DFT results

According to DFT-LDA, GaAlCO (P3m1) (+3.6% uniaxial strain along [0001], other dimensions held) has a DOS within ~0.2 eV of E_F of 0.092 states/eV per atom.
At the GGA-PBEsol level, trigonal Cd₂ZnSeTe₂ (P3m1) (biaxial ε_∥ = -0.75%, (0001) plane) shows a strain component in the direction normal to (0001) of 0.597 %.
At the PBE+U level, rhombohedral Ba₂VTeO₆ (R3̄m) shows a heat of formation of -2.48 eV atom⁻¹.
At the AM05 level, tetragonal Ba₄BiSb (I4mm) ((001) biaxial strain, ε_∥ = -3%, ε_⊥ = 0) shows a strain energy per atom of 14.46 meV atom⁻¹ and a mean in-plane normal stress in the tension-positive convention of -1.909 GPa.
According to GGA-PBEsol, orthorhombic ordered Ta₀.₅Nb₀.₅W (Pmmm) has a density of 16.17 g/cm^3, a mean distance to the closest neighbouring atom of 2.772 Å, an a-axis length of 3.201 Å, a lattice parameter b of 4.527 Å, a lattice constant c of 4.546 Å and an average nearest-neighbor distance at the 8-coordinate Nb site of 2.776 Å.
At the PET-OMAD-S (machine-learned potential) level, β-Li₃AsO₄ (+2.4% axial strain along [001] at fixed cross-section) shows a strain energy per atom of 2.315 meV atom⁻¹ and a σ_uniaxial (tensile > 0) of 2.844 GPa.
According to r2SCAN+rVV10, 3R graphite (C) (biaxial ε_∥ = +2%, (0001) plane) has a strain component in the direction normal to (0001) of 0.472 %.
At the r²SCAN level, diopside (CaMgSi₂O₆) (C2/c) (biaxial ε_∥ = -2%, (001) plane) (remark: doubtful) shows a harmonic average of the effective mass of holes over crystal directions of 3.058 mₑ.